Calculated properties

MgZnO2:Sb (Pmc2₁, No. 26) with Sb substituting for 3.12% of the Mg (6.6×10²⁰ cm⁻³) (long-range-ordered alloy, regularly spaced neutral dopants, constrained to the pristine r2SCAN cell, no SO coupling) was studied in DFT (r2SCAN) (remark: the same calculation in HSE06 missed its lab check), where its Fermi level above the valence band edge equals 3.407 eV, its rise of the absorption edge equals 0.756 eV, its optical effective mass of the electrons equals 0.514 m_e and its unscreened plasma energy equals 1.33 eV. Sb-doped MgZnO2 (Pmc2₁), 6.25% Sb_Zn, 1.3×10²¹ cm⁻³ (chemically ordered alloy, supercell of neutral dopants, lattice constants from undoped r2SCAN, m dopant site, SOC not included) was studied in HSE06 on r2SCAN geometries (remark: this method missed its lab check; another form is close in energy, and other methods may prefer it; the Fermi level is uncertain), where its Fermi level above the valence band edge equals 4.793 eV and its rise of the absorption edge equals 0.964 eV. Within TASK on r2SCAN geometries, In-doped wurtzite CdS (P6₃mc) with In on 2.78% of the Cd sites (5.5×10²⁰ cm⁻³) (ordered neutral dopants, r2SCAN+rVV10 lattice parameters of the pristine host, spin-orbit coupling neglected) (remark: the same calculation in HSE06 missed its lab check) is found to have a Fermi level above the valence band edge of 3.381 eV and a rise of the absorption edge of 0.742 eV. In2O3 (cubic, Ia-3) with 6.25% Ce occupancy of the In sublattice (1.9×10²¹ cm⁻³) (neutral dopant in a periodic supercell, site coordinated by 6 O, undoped r2SCAN lattice parameters, site symmetry 2, without SOC) was studied in DFT (r2SCAN) (remark: the same calculation in HSE06 missed its lab check; another form is close in energy, and other methods may prefer it; the band is ill-defined, so it's taken as rigid; dopant states pin the Fermi level, so the carrier count is an estimate), where its Fermi level above the valence band edge equals 2.943 eV and its rise of the absorption edge equals 1.306 eV. Within HSE06 on r2SCAN geometries, GaP (F-43m) with S on 3.12% of the P sites (7.7×10²⁰ cm⁻³) (periodic array of neutral dopants, at the undoped r2SCAN lattice, no spin-orbit coupling) (remark: this method missed its lab check; the sampled k-points may miss some valleys) is found to have a Fermi level above the valence band edge of 2.486 eV, an optical effective mass of the electrons of 0.410 m_e and a unscreened plasma energy of 1.61 eV. wurtzite CdSe (P6₃mc) containing 1.1×10²¹ cm⁻³ of Ga on the Cd site (6.25% substitution) (ordered neutral dopants, r2SCAN+rVV10 lattice parameters of the pristine host, spin-orbit coupling neglected) was studied in HSE06 on r2SCAN geometries (remark: this method missed its lab check; the Fermi level is uncertain), where its Fermi level above the valence band edge equals 2.647 eV and its rise of the absorption edge equals 1.150 eV.